First-principles data

| Compound | Symmetry | System | Theory | Remark | Result |
|---|---|---|---|---|---|
| Ca2Rh3Ni | R-3m | neutral H interstitial, 24-atom cell, from the pure elements | HSE | doubtful: it includes the strain energy of another functional's geometry | defect formation energy -0.38 eV |
| Ni3Si | Pm-3m | - | HSEsol | - | electronic density of states near the Fermi level (within about 0.4 eV) 0.395 states/eV per atom |